First-principles data

compound, symmetry, functional, ρ_calc [g/cm3], energy above the lowest-energy combination of other phases [meV atom⁻¹], cohesion energy [eV atom⁻¹]
Cu6TiWS8, F-43m, r2SCAN+rVV10, 4.62, 3, 4.56